Q: What does DFT-PBE give for cubic HgF3 [Pm-3m]?
A: The theoretical band gap is 0.00 eV.

Task: estimate the DFT-r2SCAN result for orthorhombic NaCuPd2O6 [Cmmm].
Answer: net magnetic moment 0.09 μB per atom

Q: What does DFT-PBE give for Sc3NiC4 [Immm]?
A: The volume is 11.2 Å³ per atom.

Q: What does DFT-r2SCAN give for orthorhombic CaH(BH4) [Pmn21]?
A: The density is 1.42 g/cm³, the energy above competing phases is 38 meV/atom and the cohesive energy is 3.27 eV/atom.

Task: estimate the DFT-r2SCAN result for hexagonal PdHg [P6/mmm] (without spin polarization).
Answer: density 12.34 g/cm³, cohesive energy 2.49 eV/atom and states at Fermi level 0.436 per eV per atom
In the lab, PdHg (potarite, P4/mmm) shows a density of 15.09 g/cm³ (calculated from cell, X-ray).

Q: What does r²SCAN+U+rVV10 give for orthorhombic WIF2 [Cmcm]?
A: The theoretical band gap is 2.95 eV.

Q: What does DFT-PBE give for orthorhombic CeGa2 [Imma]?
A: The density is 7.13 g/cm³, the energy above competing phases is 39 meV/atom, the cohesive energy is 3.76 eV/atom and the states at Fermi level is 2.29 per eV per atom.

Q: What does r²SCAN+U give for trigonal Eu2O2Br [P-3m1]?
A: The energy of the trivalent state above the divalent one is -0.16 eV per ion and the shrinkage in volume from the divalent to the trivalent state is 6.6 %.

Q: What does DFT-PBEsol give for tetragonal YbSbO4 [I41/amd]?
A: The energy to lift an f electron into the empty bands, in the Hubbard-I limit is 6.9 eV.

Q: What does DFT-PBE give for rhombohedral MnVF6 [R-3]?
A: The net magnetic moment is 0.00 μB per atom.

Q: What does PBEsol, quasi-harmonic to first order give for orthorhombic LiLuO2 [Pnma]?
A: The thermal expansion along c at 300 K by PBEsol is 12.1 10⁻⁶/K.

Task: estimate the DFT-r2SCAN result for hexagonal NaLiTe [P63/mmc].
Answer: density 3.51 g/cm³, energy above competing phases 44 meV/atom and cohesive energy 2.77 eV/atom